Calculated properties

rev-vdW-DF2 run on the reaction Ta(CH3O)3(NH2)* → Ta(CH3O)2(NH2)* + CH3O* on N-terminated ε-TaN(10-11) finished: Ta-O bond length in the transition state (breaking bond) = 3.25 Å, imaginary frequency of the transition state (magnitude, rigid slab) = 82 cm-1, total net Bader charge of the adsorbed species in the TS geometry = -0.34 e, zero-point energy correction to the forward activation energy = -0.05 eV